DFT results

At the HSE06 level, a neutral germanium vacancy defect in PbGeP₂O₈ [C2/c] (48 atoms per supercell, pure elements as reference) (remark: doubtful: it includes the strain energy of another functional's geometry) shows a formation energy of 13.08 eV.

At the r2SCAN+rVV10 level, the Mg₂CdN₂ (110) surface [I4/mmm] (film thickness 4.4 Å) shows a surface energy of 0.83 J/m2.

At the vdW-DF3-opt1 level, a (100) thin film of Ba₂TiSe₄ (film thickness ~7 Å, plane indexed on the ordered lattice, S replacing the outermost Se atoms) (remark: doubtful: the smearing may have much effect on the result) shows an electron affinity of 4.23 eV.

At the PBEsol level, a (112̄0) thin film of KYbS₂ (roughly 8 Å in thickness, outermost K sites occupied by Na) (remark: doubtful) shows a calculated band gap of 0.00 eV.